First-principles data

GGA-PBEsol predicts that Ag2 Mo3 O16 Se3 (space group #5) has a theoretical band gap of 2.11 eV.
HSE gives Sc2InAlN4 (space group R-3m) a theoretical band gap of 2.58 eV.
r²SCAN gives lead metaniobate (space group #12) a theoretical band gap of 2.89 eV.
optPBE-vdW predicts that Co1 Cu2 (space group #164) has a theoretical band gap of 0.00 eV.
HSE predicts that C1 Si3 Ta8 (space group #89) has a theoretical band gap of 0.00 eV.
N12-SX gives ordered YOBr₀.₅I₀.₅ (space group #99) a theoretical band gap of 4.55 eV.
HSE predicts that Cs4InF5 (space group I4) has a theoretical band gap of 4.54 eV.
HSE predicts that Cr1 Hf1 Pt4 (space group #47) (in the HfMoPt₄ lattice) has a theoretical band gap of 0.00 eV.
sX-LDA gives ordered HgS₀.₂Se₀.₈ (space group #160) a theoretical band gap of 0.00 eV.
HSE gives ordered Sc₀.₂₅Ga₀.₅Al₀.₂₅N (space group #115) ((110) in-plane biaxial strain of -1%) a theoretical band gap of 3.52 eV.
HSE predicts that beta-tungsten disilicide (-0.5% uniaxial strain parallel to [1-100]) has a theoretical band gap of 0.48 eV. When WSi2 (hexagonal, P6222) is measured, the band gap is 0.4 eV (film, from temperature dependence of resistivity, resistivity versus temperature).
HSE03+SOC gives Ba1 O3 Sc1 (space group #221) a theoretical band gap of 0.00 eV.